DFT results

compound & system & method & remark & result \\
\hline
clean (100) surface of TiN & reaction MoO2(acac)2 → C10H13MoO6* + H* (by C-H scission, on the surface's metal atoms; MoO2(acac)2 = bis(acetylacetonato)dioxomolybdenum), 1.78 nm² surface unit cell & rev-vdW-DF2//r²SCAN+rVV10 & r2SCAN+rVV10 missed its lab check on barriers; crowded by its periodic images & transition-state energy (relative to the separated reactants) -3.39 eV \\
hydroxylated hexagonal La2O3(0001), with 10.0 OH per nm² & reaction MoO2Cl2 → MoO2Cl* + Cl* at a full inhibitor layer of butanethiol (bound by BuSH + OH* → C4H9S* + H2O; 5.8 per nm²), 1.20 nm² cell, gas at 10 Pa & transition-state theory on optB88-vdW//r²SCAN+rVV10 & not checked against measurements; from a constrained structure, not a true saddle; the slab has a lower form; the surface has many forms, and lower ones may exist; with estimated vibrations & log10 of the rate constant of the reaction from the adsorbed state in s⁻¹ (400 °C) -0.3 \\
a-HfO$_2$ (6.7 OH/nm²) & reaction O-H* + Hf(OiPr)4 → O-Hf(OiPr)3* + iPrOH (Hf(OiPr)4 = tetraisopropoxohafnium), 2.39 nm² surface unit cell & r²SCAN+rVV10 & one patch of a glass that a learned potential made & length of the new Hf-O bond in the product 1.92 Å \\
amorphous WO$_3$ surface bearing 4.1 OH groups per square nanometer, a model of the native oxide on W metal & reaction C5H13O3Si* + H2O → C5H14O3Si + OH* at a full inhibitor layer of trimethoxy(propyl)silane (bound by Si(nPr)(OMe)3 + H* → SiC5H13O2* + CH4O; 2.0 per nm²), A = 1.46 nm², P = 10 Pa & transition-state theory on HSE06-D3(BJ)//r²SCAN+rVV10 & r2SCAN+rVV10 missed its lab check on layers' densities and losses; a higher saddle may lie on the way; one patch of a glass that a learned potential made; with estimated vibrations & log10 of the rate constant of the reaction from the adsorbed state in s⁻¹ (250 °C) -3.6 \\
bare Mo(110) surface & reaction C8H18O3P* + H2 → OctPO3H2 + H* at a full inhibitor layer of octylphosphonic acid (bound by OctPO3H2 → PC8H18O3* + ½ H2; 5.9 per nm²), A = 1.54 nm², P = 10 Pa & transition-state theory on optB88-vdW//r²SCAN+rVV10 & r2SCAN+rVV10 missed its lab check on layers' densities and losses; other bonds change too; the loss may only thin the layer & log10 of the net rate per site in s⁻¹, ignoring competing reactions (150 °C) -13.1; log10 of the net rate per site in s⁻¹, ignoring competing reactions (250 °C) -10.1; log10 of the net rate per site in s⁻¹, ignoring competing reactions (350 °C) -8.0; log10 of the net rate per site in s⁻¹, ignoring competing reactions (450 °C) -6.5 \\
NH$_2$-terminated α-cristobalite SiO$_2$(101) (4.9 NH$_2$/nm²) & reaction N-H* + Hf(NEtMe)4 → N-Hf(NEtMe)3* + HNEtMe (Hf(NEtMe)4 = tetrakis(ethylmethylamido)hafnium), A = 1.63 nm², P = 10 Pa & transition-state theory on HSE06-D3(BJ)//r²SCAN+rVV10 & r2SCAN+rVV10 missed its lab check on sticking probabilities; the slab has a lower form; the surface is metastable, as it has a lower form & Arrhenius activation energy of the reaction from the adsorbed state (250 °C) 0.35 eV; log10 of the rate constant of the reaction from the adsorbed state in s⁻¹ (250 °C) 8.8; log10 of the reverse rate constant in s⁻¹ (250 °C) 7.2; log10 of the reaction probability per collision (250 °C) -4.4 \\
Ru(0001)-(2×2)-O (0.25 ML, hcp sites) & reaction MoCl5 → MoCl4* + Cl* at a full inhibitor layer of aniline (bound by aniline → C6H6N* + ½ H2; 4.0 per nm²), A = 1.76 nm², P = 10 Pa & transition-state theory on rev-vdW-DF2//r²SCAN+rVV10 & not checked against measurements; each molecule is taken to wait as the bound ion; from a constrained structure, not a true saddle; the adsorbed precursor is ionized, so this holds only at about one per cell; the top may be a constrained point on the way into the layer; with estimated vibrations & Arrhenius activation energy of the reaction from the adsorbed state (400 °C) 0.80 eV; log10 of the rate constant of the reaction from the adsorbed state in s⁻¹ (400 °C) 6.0; log10 of the forward rate per site in s⁻¹, ignoring the reverse reaction (400 °C) 1.9 \\
(0001) surface of wurtzite CoO bearing 5.7 bridging OH groups per square nanometre, representing cobalt native oxide & reaction Ru(EtCp)2 → C14H17Ru* + H* (by C-H scission, and then H2O leaves to the gas; Ru(EtCp)2 = bis(ethylcyclopentadienyl)ruthenium) at a full inhibitor layer of (dimethylamino)trimethylsilane (bound by SiMe3(NMe2) + H* → SiC3H9* + C2H7N; 2.8 per nm²), A = 1.40 nm², P = 10 Pa & transition-state theory on optB88-vdW//r²SCAN+rVV10 & not checked against measurements; from a constrained structure, not a true saddle; the highest top is that of the by-product's leaving; the true top may be higher; this method nearly closes the oxide's gap; with estimated vibrations & Arrhenius activation energy of the reaction from the adsorbed state (250 °C) 2.82 eV; log10 of the rate constant of the reaction from the adsorbed state in s⁻¹ (250 °C) -14.0; log10 of the reaction probability per collision (250 °C) -25.5 \\
bare Cu(111) surface & reaction TiI4 → TiI3* + I* at a full inhibitor layer of butanethiol (bound by BuSH → C4H9S* + ½ H2; 6.1 per nm²), less one molecule per cell,, A = 1.48 nm², P = 10 Pa & transition-state theory on r²SCAN+rVV10 & not checked against measurements; an inhibitor lifts off the surface, over an unknown barrier; from a constrained structure, not a true saddle; includes a rearrangement of the surface; other bonds change too; the inhibitors move aside, over an unknown barrier; the top may be a constrained point on the way into the layer; with estimated vibrations & log10 of the prefactor of the reaction from the adsorbed state in s⁻¹ (400 °C) 13.5; log10 of the rate constant of the reaction from the adsorbed state in s⁻¹ (400 °C) 1.5 \\
bare Pt(111) & reaction [C2H3O2]* + Ru(tmm)(CO)3 → [C2H3O2]Ru(tmm)(CO)2* + CO (Ru(tmm)(CO)3 = tricarbonyl(trimethylenemethane)ruthenium) at a full inhibitor layer of acetic acid (bound by AcOH → C2H3O2* + ½ H2; 7.2 per nm²), 1.67 nm² cell, gas at 10 Pa & transition-state theory on rev-vdW-DF2//r²SCAN+rVV10 & not checked against measurements; an unconfirmed saddle; with estimated vibrations & log10 of the net rate per site in s⁻¹, ignoring competing reactions (150 °C) -23.0; log10 of the net rate per site in s⁻¹, ignoring competing reactions (250 °C) -19.0; log10 of the net rate per site in s⁻¹, ignoring competing reactions (350 °C) -16.2 \\
bare W(110) surface & reaction Ru(tmm)(CO)3 → C7H5O3Ru* + H* (by C-H scission; Ru(tmm)(CO)3 = tricarbonyl(trimethylenemethane)ruthenium) at a full inhibitor layer of butanethiol (bound by BuSH → C4H9S* + ½ H2; 6.1 per nm²), 1.48 nm² surface unit cell & r²SCAN+rVV10 & not checked against measurements; a structure isn't fully relaxed; from a constrained structure, not a true saddle & transition-state energy (relative to the separated reactants) 4.22 eV; activation barrier (from the adsorbed state) 4.55 eV; shift of the transition-state energy by the inhibitor (inhibited less uninhibited surface, each at its best site) 10.00 eV \\
unpassivated a-Al$_2$O$_3$ slab without adsorbates & reaction Ru(EtCp)2 → Ru(EtCp)* + EtCp* (Ru(EtCp)2 = bis(ethylcyclopentadienyl)ruthenium) at a full inhibitor layer of aniline (bound by aniline → C6H6N* + H*; 2.7 per nm²), less one molecule per cell,, 1.11 nm² surface unit cell & r²SCAN+rVV10 & an unconfirmed saddle; one patch of a glass that a learned potential made & reacting Ru-O distance at the transition state 2.09 Å; reacting C-Al distance at the transition state 2.01 Å; reacting Ru-C distance at the transition state (shortest of 5) 3.53 Å; reacting Ru-C distance at the transition state (longest of 5) 4.39 Å; reacting O-Al distance at the transition state 1.77 Å \\